Relaxed structures from a DFT study of Se on Ta's site at the top of the slip by 1/2[1-11] on (110) in Ta (Im-3m)

They can include metastable forms and reference structures, such as a clean host or a free molecule. Learned potentials proposed many of the starting structures, and made any amorphous part.

A guest at one site (SeTa107), relaxed in r2SCAN with the slip held:
108
Lattice="7.6326 -5.3971 0 1.9081 10.7941 0 -1.4311 0 21.1746" pbc="T T T"
Ta 5.719 -4.045 1.08
Ta 1.914 -1.351 1.08
Ta 4.771 -1.351 1.086
Ta 7.63 -1.352 1.088
Ta 0.953 1.349 1.074
Ta 3.817 1.346 1.085
Ta 6.68 1.349 1.088
Ta 2.862 4.049 1.087
Ta 5.721 4.048 1.082
Ta 8.586 4.048 1.073
Ta 4.77 6.749 1.087
Ta 1.913 6.75 1.088
Ta 3.818 -2.699 3.422
Ta 6.69 -2.7 3.43
Ta 0 0.001 3.413
Ta 2.86 0.011 3.423
Ta 5.726 -0.009 3.441
Ta 1.915 2.717 3.405
Ta 4.771 2.698 3.428
Ta 7.624 2.682 3.405
Ta 0.953 5.396 3.441
Ta 3.812 5.404 3.44
Ta 6.681 5.387 3.415
Ta 2.854 8.097 3.428
Ta 5.705 -4.043 5.71
Ta 1.926 -1.352 5.711
Ta 0.985 1.366 5.704
Ta 8.558 4.031 5.692
Ta 4.774 -1.357 5.763
Ta 7.636 -1.368 5.777
Ta 6.681 1.33 5.762
Ta 3.826 1.351 5.756
Ta 5.715 4.047 5.751
Ta 2.858 4.065 5.76
Ta 1.906 6.762 5.771
Ta 4.765 6.755 5.762
Se -0.002 -0.019 7.868
Ta 6.72 -2.824 8.112
Ta 3.818 -2.7 8.102
Ta 5.723 -0.077 8.128
Ta 2.869 0.017 8.062
Ta 4.768 2.702 8.097
Ta 7.591 2.651 8.108
Ta 1.953 2.765 8.113
Ta 0.951 5.406 8.131
Ta 6.671 5.383 8.055
Ta 3.815 5.476 8.124
Ta 2.829 8.205 8.108
Ta 1.389 0.004 10.487
Ta 8.14 5.407 10.489
Ta 5.275 -2.681 10.554
Ta 4.239 -0.005 10.571
Ta 7.132 0.031 10.599
Ta 3.351 2.686 10.598
Ta 6.191 2.698 10.593
Ta 0.499 2.79 10.603
Ta 2.416 5.36 10.596
Ta 5.302 5.398 10.567
Ta 1.411 8.005 10.596
Ta 4.267 8.087 10.554
Ta 3.331 -1.359 12.913
Ta 6.194 -1.351 12.927
Ta -0.485 1.34 12.883
Ta 2.371 1.33 12.91
Ta 5.232 1.351 12.925
Ta 1.433 4.046 12.933
Ta 4.305 4.051 12.923
Ta 7.166 4.063 12.905
Ta 0.475 6.752 12.93
Ta 3.347 6.751 12.925
Ta 6.213 6.753 12.911
Ta 2.398 9.45 12.881
Ta 5.248 -2.704 15.236
Ta 1.428 -0.004 15.232
Ta 4.291 -0.006 15.235
Ta 7.154 -0.002 15.243
Ta 0.478 2.688 15.229
Ta 3.343 2.693 15.237
Ta 6.199 2.704 15.235
Ta 2.386 5.397 15.243
Ta 5.251 5.405 15.23
Ta 8.113 5.401 15.226
Ta 1.43 8.105 15.229
Ta 4.29 8.102 15.234
Ta 6.203 -1.351 17.582
Ta 3.341 -1.349 17.58
Ta -0.472 1.348 17.573
Ta 2.39 1.352 17.579
Ta 5.249 1.352 17.584
Ta 1.427 4.046 17.582
Ta 7.153 4.048 17.574
Ta 4.29 4.05 17.581
Ta 0.474 6.745 17.582
Ta 3.335 6.746 17.58
Ta 6.201 6.746 17.577
Ta 2.386 9.442 17.573
Ta 5.249 -2.7 19.918
Ta 1.43 0.003 19.913
Ta 4.295 -0.001 19.927
Ta 7.157 0 19.92
Ta 0.477 2.698 19.917
Ta 3.339 2.697 19.922
Ta 6.201 2.699 19.914
Ta 2.384 5.398 19.927
Ta 5.247 5.397 19.916
Ta 8.107 5.396 19.91
Ta 1.43 8.097 19.917
Ta 4.293 8.097 19.918

A guest at one site (SeTa107), relaxed in r2SCAN with the slip held:
108
Lattice="7.6326 -5.3971 0 1.9081 10.7941 0 -1.4311 0 21.1746" pbc="T T T"
Ta 5.726 -4.05 1.094
Ta 1.907 -1.35 1.096
Ta 4.768 -1.351 1.076
Ta 7.632 -1.349 1.094
Ta 0.955 1.349 1.089
Ta 6.677 1.346 1.1
Ta 3.815 1.352 1.09
Ta 8.58 4.035 1.075
Ta 2.87 4.061 1.075
Ta 5.724 4.05 1.099
Ta 1.908 6.746 1.098
Ta 4.773 6.75 1.103
Ta 3.823 -2.697 3.446
Ta 6.674 -2.694 3.413
Ta -0.017 -0.034 3.376
Ta 2.873 -0.005 3.41
Ta 5.716 -0.004 3.444
Ta 1.93 2.734 3.369
Ta 4.764 2.694 3.438
Ta 7.629 2.694 3.438
Ta 0.945 5.394 3.441
Ta 3.816 5.402 3.439
Ta 6.684 5.401 3.442
Ta 2.868 8.101 3.445
Se 0.95 1.372 5.539
Ta 5.714 -4.039 5.763
Ta 4.771 -1.352 5.77
Ta 1.931 -1.343 5.768
Ta 7.607 -1.35 5.77
Ta 3.829 1.332 5.761
Ta 6.678 1.347 5.76
Ta 5.725 4.045 5.753
Ta 8.576 4.025 5.755
Ta 2.871 4.061 5.754
Ta 1.911 6.744 5.763
Ta 4.773 6.745 5.762
Ta 3.811 -2.728 8.102
Ta 0.018 0.017 8.088
Ta 5.734 0.028 8.1
Ta 1.89 2.684 8.092
Ta 4.752 2.689 8.087
Ta 7.638 2.708 8.097
Ta 0.945 5.373 8.098
Ta 3.811 5.387 8.097
Ta 6.69 5.401 8.086
Ta 2.873 8.128 8.097
Ta 6.629 -2.66 8.158
Ta 2.913 -0.04 8.158
Ta 5.247 -2.695 10.608
Ta 1.408 -0.015 10.571
Ta 4.295 0.005 10.604
Ta 7.158 0.005 10.586
Ta 0.498 2.708 10.573
Ta 3.342 2.696 10.577
Ta 6.206 2.701 10.572
Ta 2.382 5.39 10.582
Ta 5.244 5.395 10.575
Ta 8.104 5.402 10.575
Ta 1.436 8.097 10.581
Ta 4.293 8.089 10.586
Ta 3.337 -1.35 12.937
Ta 6.205 -1.346 12.936
Ta 2.38 1.346 12.933
Ta -0.473 1.351 12.93
Ta 5.243 1.355 12.926
Ta 1.433 4.047 12.932
Ta 4.292 4.048 12.931
Ta 7.155 4.046 12.928
Ta 0.479 6.748 12.928
Ta 3.339 6.742 12.928
Ta 6.208 6.745 12.927
Ta 2.383 9.444 12.932
Ta 5.247 -2.697 15.248
Ta 1.429 -0.001 15.247
Ta 4.292 0.003 15.248
Ta 7.159 0.002 15.249
Ta 0.478 2.699 15.249
Ta 3.343 2.701 15.249
Ta 5.246 5.395 15.249
Ta 8.108 5.396 15.245
Ta 1.43 8.092 15.249
Ta 4.292 8.095 15.249
Ta 6.203 2.699 15.251
Ta 2.386 5.396 15.251
Ta 6.207 -1.351 17.592
Ta 3.338 -1.348 17.593
Ta -0.48 1.348 17.59
Ta 5.25 1.348 17.598
Ta 2.385 1.351 17.591
Ta 1.436 4.048 17.591
Ta 4.294 4.049 17.592
Ta 7.153 4.046 17.587
Ta 0.477 6.745 17.59
Ta 3.338 6.749 17.598
Ta 6.2 6.747 17.59
Ta 2.38 9.446 17.592
Ta 5.243 -2.696 19.93
Ta 1.434 -0.002 19.928
Ta 4.293 -0.001 19.93
Ta 7.152 -0.004 19.932
Ta 0.478 2.695 19.924
Ta 3.343 2.695 19.932
Ta 6.206 2.701 19.933
Ta 2.384 5.395 19.935
Ta 5.246 5.402 19.932
Ta 8.108 5.399 19.922
Ta 1.433 8.098 19.933
Ta 4.291 8.098 19.932

A guest at one site (SeTa107), relaxed in r2SCAN with the slip held:
108
Lattice="7.6326 -5.3971 0 1.9081 10.7941 0 -1.4311 0 21.1746" pbc="T T T"
Ta 8.571 4.02 1.042
Ta 5.716 -4.037 1.06
Ta 1.916 -1.359 1.061
Ta 4.764 -1.352 1.089
Ta 7.626 -1.355 1.094
Ta 3.806 1.343 1.093
Ta 6.674 1.344 1.08
Ta 0.969 1.376 1.058
Ta 2.867 4.054 1.078
Ta 5.735 4.057 1.091
Ta 1.916 6.748 1.089
Ta 4.777 6.75 1.088
Se -0.01 -0.034 3.298
Ta 3.815 -2.697 3.429
Ta 6.672 -2.688 3.433
Ta 2.857 -0.001 3.431
Ta 5.717 -0.002 3.425
Ta 1.938 2.743 3.419
Ta 4.776 2.699 3.425
Ta 7.612 2.673 3.419
Ta 0.954 5.402 3.429
Ta 3.825 5.401 3.425
Ta 6.676 5.409 3.432
Ta 2.875 8.08 3.431
Ta 7.633 -1.365 5.736
Ta 4.777 -1.345 5.737
Ta 0.945 1.331 5.728
Ta 3.806 1.339 5.732
Ta 6.68 1.348 5.741
Ta 2.865 4.048 5.744
Ta 5.736 4.057 5.735
Ta 8.589 4.067 5.744
Ta 4.765 6.743 5.738
Ta 1.911 6.761 5.74
Ta 5.691 -4.023 5.782
Ta 1.937 -1.373 5.784
Ta 3.817 -2.7 8.108
Ta 6.686 -2.692 8.094
Ta 0.002 0.007 8.075
Ta 2.862 -0.011 8.092
Ta 5.727 0.003 8.087
Ta 1.911 2.685 8.085
Ta 4.77 2.694 8.079
Ta 7.628 2.712 8.09
Ta 0.954 5.399 8.079
Ta 3.814 5.388 8.088
Ta 6.679 5.405 8.091
Ta 2.854 8.095 8.1
Ta 5.251 -2.707 10.579
Ta 1.426 0.004 10.574
Ta 4.292 -0.002 10.573
Ta 7.155 -0.003 10.572
Ta 0.48 2.697 10.57
Ta 3.34 2.704 10.568
Ta 6.198 2.696 10.568
Ta 2.384 5.4 10.571
Ta 5.249 5.405 10.573
Ta 8.117 5.388 10.57
Ta 1.427 8.092 10.576
Ta 4.29 8.106 10.582
Ta 3.342 -1.345 12.925
Ta 6.203 -1.349 12.925
Ta 5.249 1.348 12.921
Ta -0.476 1.35 12.921
Ta 2.388 1.353 12.922
Ta 1.431 4.048 12.922
Ta 4.291 4.05 12.92
Ta 7.152 4.046 12.919
Ta 0.475 6.743 12.924
Ta 3.338 6.744 12.924
Ta 6.199 6.746 12.923
Ta 2.384 9.443 12.921
Ta 5.251 -2.699 15.242
Ta 1.428 0.002 15.239
Ta 4.295 0.002 15.244
Ta 7.158 -0.001 15.239
Ta 0.481 2.7 15.24
Ta 3.339 2.699 15.239
Ta 6.199 2.696 15.238
Ta 2.386 5.398 15.246
Ta 5.246 5.396 15.239
Ta 8.105 5.396 15.238
Ta 1.428 8.097 15.242
Ta 4.293 8.097 15.239
Ta 3.342 -1.351 17.582
Ta 6.202 -1.352 17.588
Ta -0.478 1.346 17.583
Ta 2.385 1.344 17.586
Ta 5.247 1.351 17.589
Ta 1.431 4.046 17.59
Ta 7.153 4.048 17.581
Ta 4.29 4.052 17.584
Ta 0.48 6.749 17.586
Ta 6.201 6.747 17.584
Ta 3.341 6.751 17.583
Ta 2.387 9.444 17.584
Ta 5.252 -2.699 19.923
Ta 1.426 0.001 19.922
Ta 4.288 -0.004 19.928
Ta 7.155 0 19.93
Ta 0.482 2.707 19.913
Ta 3.338 2.698 19.928
Ta 6.195 2.69 19.909
Ta 2.39 5.401 19.929
Ta 5.253 5.395 19.921
Ta 8.109 5.399 19.929
Ta 1.428 8.098 19.923
Ta 4.295 8.094 19.905

A guest at one site (SeTa107), relaxed in r2SCAN with the slip held:
108
Lattice="7.6326 -5.3971 0 1.9081 10.7941 0 -1.4311 0 21.1746" pbc="T T T"
Ta 5.718 -4.04 1.085
Ta 1.917 -1.359 1.083
Ta 4.77 -1.35 1.086
Ta 7.621 -1.339 1.085
Ta 3.825 1.34 1.082
Ta 6.675 1.347 1.088
Se 0.955 1.359 1.138
Ta 5.724 4.048 1.085
Ta 8.563 4.01 1.089
Ta 2.885 4.081 1.091
Ta 1.907 6.744 1.086
Ta 4.773 6.747 1.088
Ta 3.818 -2.696 3.424
Ta -0.009 -0.018 3.449
Ta 5.724 -0.002 3.423
Ta 4.76 2.689 3.418
Ta 7.629 2.695 3.431
Ta 0.947 5.389 3.419
Ta 3.819 5.404 3.429
Ta 6.687 5.407 3.421
Ta 2.869 8.106 3.418
Ta 6.664 -2.689 3.458
Ta 2.878 -0.012 3.456
Ta 1.919 2.711 3.454
Ta 5.728 -4.054 5.75
Ta 7.634 -1.352 5.748
Ta 1.905 -1.349 5.749
Ta 0.955 1.349 5.735
Ta 6.674 1.346 5.741
Ta 3.814 1.358 5.748
Ta 5.725 4.049 5.739
Ta 1.907 6.745 5.737
Ta 4.776 6.749 5.743
Ta 4.768 -1.349 5.766
Ta 8.585 4.042 5.756
Ta 2.863 4.053 5.756
Ta 3.816 -2.696 8.102
Ta 6.678 -2.701 8.097
Ta 0.006 -0.003 8.095
Ta 2.866 0.004 8.096
Ta 5.72 -0.001 8.1
Ta 1.909 2.703 8.097
Ta 4.772 2.703 8.093
Ta 7.635 2.699 8.091
Ta 0.945 5.394 8.093
Ta 3.813 5.393 8.091
Ta 6.681 5.396 8.093
Ta 2.864 8.093 8.092
Ta 5.247 -2.699 10.582
Ta 1.432 0.001 10.58
Ta 4.293 -0.002 10.583
Ta 7.156 -0.001 10.581
Ta 0.478 2.699 10.58
Ta 3.345 2.698 10.581
Ta 6.203 2.701 10.58
Ta 2.383 5.396 10.58
Ta 5.245 5.399 10.578
Ta 8.109 5.398 10.581
Ta 1.429 8.095 10.581
Ta 4.29 8.097 10.579
Ta 3.338 -1.35 12.925
Ta 6.205 -1.351 12.932
Ta -0.477 1.35 12.931
Ta 2.385 1.35 12.931
Ta 5.251 1.35 12.934
Ta 4.294 4.048 12.926
Ta 7.152 4.044 12.927
Ta 1.436 4.051 12.93
Ta 0.477 6.746 12.926
Ta 3.335 6.746 12.93
Ta 6.201 6.745 12.93
Ta 2.38 9.447 12.93
Ta 5.243 -2.695 15.25
Ta 1.433 -0.004 15.249
Ta 4.294 0.001 15.24
Ta 5.247 5.398 15.25
Ta 8.108 5.399 15.248
Ta 4.292 8.094 15.241
Ta 7.156 -0.001 15.253
Ta 0.476 2.697 15.25
Ta 3.342 2.698 15.251
Ta 6.206 2.701 15.257
Ta 2.385 5.395 15.258
Ta 1.432 8.097 15.252
Ta 3.339 -1.35 17.566
Ta 6.207 -1.348 17.59
Ta -0.477 1.349 17.609
Ta 5.245 1.348 17.595
Ta 2.382 1.355 17.588
Ta 1.432 4.048 17.589
Ta 4.294 4.048 17.6
Ta 7.156 4.047 17.591
Ta 0.477 6.746 17.601
Ta 3.342 6.748 17.595
Ta 6.204 6.74 17.589
Ta 2.38 9.445 17.589
Ta 5.221 -2.679 19.891
Ta 1.46 -0.02 19.888
Ta 4.293 0.003 19.932
Ta 7.147 -0.013 19.937
Ta 0.477 2.7 19.921
Ta 3.328 2.687 19.936
Ta 6.199 2.698 19.927
Ta 2.387 5.397 19.927
Ta 5.26 5.408 19.939
Ta 8.111 5.397 19.922
Ta 1.438 8.109 19.937
Ta 4.293 8.09 19.933

A guest at one site (SeTa107), relaxed in r2SCAN with the slip held:
108
Lattice="7.6326 -5.3971 0 1.9081 10.7941 0 -1.4311 0 21.1746" pbc="T T T"
Ta 5.727 -4.048 1.082
Ta 1.904 -1.352 1.097
Ta 4.792 -1.366 1.116
Ta 7.632 -1.347 1.08
Ta 6.666 1.336 1.074
Ta 0.929 1.369 1.117
Ta 3.817 1.353 1.097
Ta 2.855 4.038 1.075
Ta 5.727 4.046 1.085
Ta 8.599 4.058 1.076
Ta 1.908 6.746 1.083
Ta 4.78 6.757 1.075
Ta 3.812 -2.699 3.427
Ta 0.002 -0.004 3.427
Ta 2.862 0 3.412
Ta 5.72 0.003 3.426
Ta 1.913 2.7 3.426
Ta 4.771 2.702 3.428
Ta 7.632 2.697 3.42
Ta 0.952 5.398 3.421
Ta 3.817 5.397 3.417
Ta 6.68 5.397 3.423
Ta 2.862 8.09 3.426
Ta 6.68 -2.697 3.45
Ta 4.773 -1.353 5.743
Ta 1.908 -1.345 5.742
Ta 7.634 -1.349 5.749
Ta 3.816 1.347 5.745
Ta 6.68 1.345 5.743
Ta 0.95 1.353 5.743
Ta 2.861 4.046 5.742
Ta 5.723 4.043 5.74
Ta 8.585 4.051 5.742
Ta 4.772 6.749 5.741
Ta 1.909 6.751 5.739
Ta 5.722 -4.051 5.75
Ta 3.812 -2.699 8.094
Ta 6.678 -2.698 8.094
Ta 0.002 0.004 8.091
Ta 2.866 0.002 8.095
Ta 5.725 0 8.094
Ta 1.91 2.698 8.094
Ta 4.77 2.698 8.095
Ta 7.633 2.695 8.095
Ta 0.956 5.394 8.089
Ta 3.815 5.398 8.096
Ta 6.676 5.395 8.092
Ta 2.859 8.099 8.094
Ta 5.248 -2.698 10.577
Ta 1.427 -0.003 10.576
Ta 4.291 -0.003 10.58
Ta 7.158 0.002 10.579
Ta 0.481 2.697 10.578
Ta 3.342 2.696 10.578
Ta 6.2 2.702 10.576
Ta 2.387 5.396 10.575
Ta 5.246 5.401 10.582
Ta 8.109 5.397 10.577
Ta 1.431 8.096 10.576
Ta 4.291 8.097 10.577
Ta 3.343 -1.353 12.929
Ta 6.204 -1.346 12.921
Ta 2.385 1.345 12.929
Ta 5.249 1.346 12.928
Ta -0.48 1.352 12.928
Ta 1.429 4.044 12.93
Ta 4.292 4.043 12.932
Ta 7.153 4.052 12.928
Ta 3.341 6.748 12.929
Ta 6.2 6.747 12.922
Ta 0.478 6.75 12.931
Ta 2.385 9.447 12.925
Ta 5.247 -2.699 15.221
Ta 4.291 0.004 15.245
Ta 7.154 -0.001 15.248
Ta 0.481 2.698 15.245
Ta 3.34 2.704 15.246
Ta 8.114 5.394 15.245
Ta 1.43 8.091 15.242
Ta 4.288 8.094 15.245
Ta 1.431 0.001 15.259
Ta 6.202 2.7 15.251
Ta 2.385 5.396 15.255
Ta 5.25 5.396 15.25
Ta 3.363 -1.368 17.556
Ta 6.199 -1.349 17.589
Ta 5.235 1.339 17.596
Ta -0.498 1.365 17.555
Ta 2.39 1.354 17.575
Ta 1.422 4.037 17.597
Ta 4.293 4.048 17.587
Ta 7.167 4.061 17.596
Ta 0.475 6.748 17.587
Ta 6.203 6.745 17.591
Ta 3.347 6.756 17.595
Ta 2.383 9.439 17.569
Ta 5.247 -2.698 19.923
Se 1.428 -0.008 19.918
Ta 4.301 -0.008 19.922
Ta 7.152 -0.001 19.922
Ta 0.464 2.711 19.924
Ta 3.359 2.73 19.924
Ta 6.203 2.699 19.923
Ta 2.385 5.398 19.923
Ta 5.252 5.399 19.925
Ta 8.1 5.407 19.925
Ta 1.414 8.068 19.922
Ta 4.308 8.082 19.922
